Simulation summary

amorphous InGaZnO4 of low density (4.75 g/cm³), Zn atom (bonded to 3 O and 1 H; to 4 O without the defect; 1.86 Å from the defect) at an O vacancy holding two H (charge 0; as two H on metals; the missing O was bonded to 1 In and 3 Zn; nearest metals Zn at 1.9 Å, In at 2.0 Å, Zn at 2.1 Å, Zn at 2.9 Å and Zn at 3.1 Å) by r2SCAN meta-GGA (remark: such values missed their lab check; a learned potential made the glass) → zinc-67 quadrupolar coupling C_Q 28.2 MHz, quadrupolar asymmetry 0.20